compound	space group	case	method	remark	work function [eV]
As2CaCoRu	I-4m2	(100) facet, 4.0-Å-thick slab	r2SCAN meta-GGA	doubtful	4.3
Ba2MgSr	P4/mmm	(110) facet, 12.2-Å-thick slab	DFT (PBEsol)	-	2.6